Simulation summary

Q: What does DFT (PBEsol) give for SnHg4Se2Te3 (R3m)?
A: The density of states N(E) averaged over approximately EF ± 0.2 eV is 0.337 states/eV per atom.

Task: estimate the DFT (PBEsol) result for Cs3Rb3Cl2Br4 (C2).
Answer: calculated E_gap 4.3 eV

Q: What does DFT (PBEsol) give for Nb4Mn (I4/m) (+3% biaxial strain in the (001) plane, other dimensions held) (remark: without LO-TO splitting)?
A: The highest optical phonon frequency at Γ is 229 1/cm.

Task: estimate the DFT-LDA result for K2HSI (P21/m).
Answer: direction-averaged hole mass mh (harmonic mean) 0.999 m_0

Task: estimate the DFT (PBEsol) result for Ag2ZnSiS2Se2 (Fmm2).
Answer: lowest q = 0 optical phonon frequency ν_opt (minus sign if imaginary) 40.69 1/cm

Q: What does vdW-DF3-opt2 give for Sc3GaSi2 (Immm)?
A: The mean atomic volume is 18 Å³/atom.

Task: estimate the hybrid DFT (HSE06) result for CsRbCdBe2O4 (Cm).
Answer: calculated E_gap 3.9 eV

Task: estimate the TM result for CuTaSn (P63/mmc).
Answer: density of states N(E) averaged over approximately EF ± 0.2 eV 0.833 states/eV per atom